Simulation summary

Calculations on a Cl-on-O substitution (Cl_{O}) in monoclinic zirconia (P2_1/c) (charge 0, spin 1/2, on the O site with 3 Zr at a mean 2.09 Å, about C1 symmetry, nucleus: Zr with 7 O at 2.06 to 2.30 Å, 5.58 Å from the atom with the most spin) with DD-PBE0 on HSE06 geometries (remark: hardly checked against measurements for such a metal; much of the isotropic part may be the PAW potential's error; the isotropic part is numerically unsure by about 3 MHz; the orbital term is left out, and may be large; the isotropic part lacks core polarization) yield an isotropic ⁹¹Zr hyperfine coupling a of -5.80 MHz.